crystal	symmetry	case	theory	remark	highest Γ-point phonon frequency [1/cm]
cubic Sr3MgO	Pm-3m	-	PET-OMat-S (machine-learned potential)	without LO-TO splitting	190
monoclinic MnAu6Zn	C2/m	-	MACE-MPA-0 (machine-learned potential)	without LO-TO splitting	152
rhombohedral Sc3Sn2N4	R-3m	-	PET-OMAD-S (machine-learned potential)	without LO-TO splitting	687
orthorhombic ordered Ba0.5Ca0.5Mg2As2	Cmmm	-	PET-OMAD-S (machine-learned potential)	without LO-TO splitting	354
cubic CaCuTiH6	F-43m	-	PET-OMat-S (machine-learned potential)	without LO-TO splitting	1574
monoclinic Sr2AgAl	P2_1/m	-	PET-OMat-S (machine-learned potential)	doubtful: it relaxed to a cell whose proportions differ from the given one's by over 8%; without LO-TO splitting	221
triclinic C22H18Cl2N2Pd	P-1	P = 6 GPa	r2SCAN+D3(BJ)	without LO-TO splitting	3259
CdAuSb	P63mc	-	GGA-PBEsol	without LO-TO splitting	126
monoclinic ordered Cd0.75Zn0.25S0.5Te0.5	Pm	-	MACE-MPA-0 (machine-learned potential)	without LO-TO splitting	237
In2GaAlSb4	R3m	-	PET-OMAD-S+D3(BJ) (machine-learned potential)	without LO-TO splitting	319
monoclinic Hg2TlAlCl4	Cm	-	PET-OMat-S (machine-learned potential)	doubtful: it relaxed to a cell whose proportions differ from the given one's by over 8%; without LO-TO splitting	476
triclinic ordered Sr0.5Ca0.5Pb2O5	P1	-	MACE-MPA-0 (machine-learned potential)	without LO-TO splitting	571